Task: estimate the DFT-LDA result for C5H6IN3O2 in P212121 (under an applied pressure of 0.5 GPa).
Answer: electron effective mass m* 6.51 mₑ